Computed values

Task: estimate the DFT (LDA) result for orthorhombic CdHg3STe3 in Amm2.
Answer: atomic volume 31.2 Å³/atom